Calculated properties

[r2SCAN+rVV10] Ba8AgAu3 (space group R-3m, No. 166) (remark: metallic, and in good metals electrons carry most of the heat): B/G = 2.27, longitudinal wave velocity = 1.95 km/s, shear-wave speed cs = 1.03 km/s, vm = 1.15 km/s, θD = 94 K, κL,min = 0.17 W/m·K
[r2SCAN+rVV10] ZrSnSe2S2 (space group Pmn21, No. 31): elastic stiffness C11 = 135 GPa, elastic stiffness C12 = 25.5 GPa, elastic stiffness C13 = 11.0 GPa, elastic stiffness C22 = 96.8 GPa, elastic stiffness C23 = 12.2 GPa, elastic stiffness C33 = 29.5 GPa
[r2SCAN+rVV10] Hg3SeS2 (space group Cmc21): Bader volume averaged over Hg sites = 25.8 Å3, Bader volume averaged over Se sites = 30.3 Å3, Bader volume averaged over S sites = 26.2 Å3
[r²SCAN] Zr2Ir2Ga (space group C2/c, No. 15): interband part of Im ε(ω) at a photon energy of 3 eV = 18, interband part of Im ε(ω) at a photon energy of 5 eV = 10
[r²SCAN] Sr3Pt7In2 (space group R-3m, No. 166): 5d orbital population per Pt atom (occupied states) = 9.2, band center ε_5d − EF of occupied Pt states = -3.09 eV, 5s orbital population per In atom (occupied states) = 1.2, band center ε_5s − EF of occupied In states = -6.42 eV, 5p orbital population per In atom (occupied states) = 2.3, band center ε_5p − EF of occupied In states = -3.94 eV
[r²SCAN] Ti2Ni2RhPtAl2 (space group P-4m2, No. 115): enthalpy of formation = -0.83 eV/atom
[r²SCAN] SrLa4Al5 (space group P4/mmm, No. 123): Sr 4d partial density of states at the Fermi level per eV per Sr atom = 0.66, La 5d partial density of states at the Fermi level per eV per La atom = 0.49, La 4f partial density of states at the Fermi level per eV per La atom = 0.065, Al 3p partial density of states at the Fermi level per eV per Al atom = 0.28
[r2SCAN+rVV10] K2MnHf2Te6 (space group C2/m, No. 12): enthalpy of formation = -1.00 eV/atom
[r²SCAN] Ca3Rh4Sn2 (space group C2/m, No. 12): unscreened plasma frequency = 3.46 eV, rms Fermi velocity ⟨v_F²⟩^(1/2) = 4.06 ×10⁵ m/s, resistivity–mean free path product (ρλ) = 18.7 ×10⁻¹⁶ Ω m², ħω_p,min = 2.24 eV, ωp,max = 4.64 eV, figure of merit ρλ along the optimal transport axis = 11.8 ×10⁻¹⁶ Ω m²
[r2SCAN+rVV10] C12H14N2O4Zn (space group P-1, No. 2): 2p orbital population per C atom (occupied states) = 2.7, band center ε_2p − E_VBM of occupied C states = -5.37 eV, 2p orbital population per O atom (occupied states) = 4.7, band center ε_2p − E_VBM of occupied O states = -4.56 eV
[r²SCAN] V2Ni9Si (space group P4/mmm, No. 123): compression modulus = 232 GPa
[r2SCAN+rVV10] C12H11NO3 (space group Pc, No. 7): NN H–O separation = 1.02 Å, NN C–H separation = 1.08 Å, NN H–N separation = 1.08 Å, NN C–O separation = 1.26 Å, smallest carbon–carbon separation d_min = 1.38 Å
[HSE06] P2N6H10S (space group P21/c, No. 14): calculated band-gap energy = 5.65 eV
[r²SCAN] Bi6ZrO8(PO4)2 (space group C2, No. 5): V/N = 14.3 Å³/atom
[r²SCAN] Sr3CrN3 (space group P63/m): interband part of Im ε(ω) at a photon energy of 0.5 eV = 2.6, interband part of Im ε(ω) at a photon energy of 0.75 eV = 5.9, interband part of Im ε(ω) at a photon energy of 1 eV = 4.2, interband part of Im ε(ω) at a photon energy of 1.25 eV = 2.8, interband part of Im ε(ω) at a photon energy of 1.5 eV = 2.0, interband part of Im ε(ω) at a photon energy of 2 eV = 3.5
[r2SCAN+rVV10] ordered Rb2Se0.5S0.5 (space group P4/mmm, No. 123): distance to the convex hull = 4 meV per atom, cohesive energy per atom = 2.76 eV/atom, density ρ = 3.12 g cm⁻³